Task: estimate the r2SCAN result for W2Si3C5 (Imm2, #44).
Answer: formation energy from the elements 0.29 eV/atom

Task: estimate the SCAN result for WIr2Co (Amm2, #38) (remark: doubtful: it includes the strain energy of another functional's geometry).
Answer: formation energy from the elements -0.30 eV/atom

Q: What does LDA give for MgAuAs (P6_3/mmc, #194)?
A: The formation energy from the elements is -0.20 eV/atom.

Q: What does r2SCAN give for ordered NbSe0.75S1.25 (Cm, #8) (58% unlike-species pairs, Cm ordering) (remark: doubtful: it includes the strain energy of another functional's geometry)?
A: The formation energy from the elements is -1.10 eV/atom.

Q: What does PET-OMat-S (machine-learned potential) give for Ga4Al3N7 (R3m)?
A: The formation energy from the elements is -0.55 eV/atom.

Q: What does RPA@r2SCAN give for Pb2AlNbO6 (Fm-3m, #225)?
A: The formation energy from the elements is -2.35 eV/atom.

Task: estimate the r2SCAN result for Pt2Ag3 (R-3m, #166).
Answer: formation energy from the elements -0.06 eV/atom

Q: What does PBEsol give for CaPbHgO2Cl2 (Cm)?
A: The formation energy from the elements is -1.58 eV/atom.

Task: estimate the r2SCAN result for SnSi6CGe6 (R3m).
Answer: formation energy from the elements 0.25 eV/atom

Q: What does r2SCAN-L give for ordered Hf0.75Zr0.25Fe (I4/mmm, #139) (50% unlike-species pairs, I4/mmm ordering) (remark: doubtful: it includes the strain energy of another functional's geometry)?
A: The formation energy from the elements is -0.25 eV/atom.

Task: estimate the PBEsol result for TiNb3CN3 (P3m1, #156).
Answer: formation energy from the elements -1.19 eV/atom

Q: What does HSE06 give for Pd4In3Sn3 (Pm, #6) (remark: doubtful: it includes the strain energy of another functional's geometry)?
A: The formation energy from the elements is -0.55 eV/atom.

Task: estimate the LDA result for YCoC (P42/mmc) (remark: doubtful: it includes the strain energy of another functional's geometry).
Answer: formation energy from the elements -0.34 eV/atom

Task: estimate the SevenNet-l3i5 (machine-learned potential) result for PbBeSTe (I-4m2, #119).
Answer: formation energy from the elements -0.14 eV/atom

Task: estimate the MACE-MPA-0 (machine-learned potential) result for Co4Ag (R-3m, #166).
Answer: formation energy from the elements 0.22 eV/atom

Task: estimate the AM05 result for Sr4AuZn3 (Pmm2, #25) (remark: doubtful: it includes the strain energy of another functional's geometry).
Answer: formation energy from the elements -0.28 eV/atom

Q: What does LDA give for Ni8N (Fm-3m, #225) (remark: doubtful: it includes the strain energy of another functional's geometry)?
A: The formation energy from the elements is -0.01 eV/atom.

Task: estimate the PET-OMat-S (machine-learned potential) result for Ni3GeSi2 (Pmm2, #25) (remark: doubtful).
Answer: formation energy from the elements -0.35 eV/atom

Task: estimate the rVV10 result for C14H10Ga2Cl4O4 (P-1, #2).
Answer: formation energy from the elements -0.55 eV/atom

Q: What does PBEsol give for ordered Cd0.25Zn0.5Hg0.25Se0.75Te0.25 (Cc, #9)?
A: The formation energy from the elements is -0.44 eV/atom.

Task: estimate the r2SCAN result for Gd4SnPTe2 (Imma) (C2/m order with 62% unlike pairs).
Answer: formation energy from the elements -1.40 eV/atom

Q: What does MS0 give for ordered PbSn3Se3.5S0.5 (Cm, #8) (remark: doubtful: it includes the strain energy of another functional's geometry)?
A: The formation energy from the elements is -0.38 eV/atom.

Q: What does r2SCAN give for WCrOs (Imma, #74)?
A: The formation energy from the elements is 0.19 eV/atom.

Task: estimate the r2SCAN+D4 result for C14H10Sb4 (P-1, #2) (remark: doubtful: it includes the strain energy of another functional's geometry).
Answer: formation energy from the elements 0.16 eV/atom